We ran r2SCAN+rVV10 on hexagonal Pd2Si(11-21)/tetragonal CuAlTe2(110) (remark: this method failed a lab check: work of separation) and found that its work of separation is 1.18 J/m². When Fm-3m Na2Se(111) on R-3m GeSb2Te4(0001) is calculated with r2SCAN+rVV10, the work of separation is 0.25 J/m², the shortest distance across is 3.13 Å and the interface dipole is -0.53 eV.